With DFT (PBEsol), we obtain for Cd₂Sn₂P₃Sb (C2) a bulk modulus of 57 GPa.
With DFT (PBEsol), we obtain for KGaSi (P-6m2) a shear modulus (Hill average) of 25.65 GPa, a Young's modulus (Hill average) of 62.00 GPa, an elastic constant C11 of 118.2 GPa, an elastic constant C12 of 31.09 GPa and an elastic constant C13 of 3.97 GPa.
Calculations on VWSi₂C₄ (P3m1) with DFT (PBEsol) (remark: without LO-TO splitting) yield a highest zone-center phonon frequency of 823 cm⁻¹.
With r2SCAN+D3(BJ), we obtain for SrAs3 (C2/m) a formation energy of -0.72 eV per atom.
With hybrid DFT (HSE06), we obtain for MgCuAl (P-62m) a lowest optical phonon at the zone centre (negative if imaginary) of 108.1 cm⁻¹.
Calculations on La₂Ru₃Mn (R-3m) with DFT (PBEsol) (remark: without LO-TO splitting) yield a highest zone-center phonon frequency of 231 cm⁻¹.
With hybrid DFT (HSE06), we obtain for Ag₆AsPS₈ (Pm) a computed smallest direct gap of 1.827 eV.
With rev-vdW-DF2, we obtain for CeSnO4 (P4/mmm) a computed band gap of 0.30 eV.
With hybrid DFT (HSE06), we obtain for Ca3Al2O6 (I4/mmm) (at 6 GPa) a computed smallest direct gap of 4.421 eV.
With DFT (PBEsol), we obtain for SrBi₂S₄ (Cmcm) a volume of 25.6 Å³ per atom.
Calculations on SrZnC2O6 (R-3) with DFT (PBEsol) yield a bulk modulus of 94 GPa.
Calculations on LuClI2 (P21/m) with PET-OMat-S+D3(BJ) (machine-learned potential) yield a volume of 33.3 Å³ per atom.
With HISS, we obtain for TiRuO₃ (R-3) a mean electron effective mass of 1.48 electron masses.
Calculations on Cr₈Al₃C (P422) with PET-OMat-S (machine-learned potential) yield a formation energy of 0.27 eV per atom.
Calculations on SrZnO₂ (R-3m) (biaxially strained by +2.4% in the (0001) plane, cell otherwise fixed) with hybrid DFT (HSE06) yield a mean distance to the nearest neighbour of 1.966 Å, a shortest distance from Zn to its first shell of neighbours of 1.761 Å and a longest distance from Zn to its first shell of neighbours of 1.761 Å.
With DFT (r2SCAN), we obtain for Nb₂AlC (R-3m) (biaxially strained by +3% in the (0001) plane) a volume of 15.4 Å³ per atom.